DFT results

Q: What does HSE06+D3 give for Bi3In5Se12 (Ia-3d)?
A: The calculated E_g (direct) is 2.05 eV, the calculated E_gap with SO coupling is 1.54 eV, the mass per unit volume is 6.64 g/cm3 and the energy above the lowest-energy combination of other phases is 84 meV/atom.

Q: What does r²SCAN give for SmCoO3 (Pnma)?
A: The shear modulus μ is 102 GPa and the elastic modulus (E) is 262 GPa.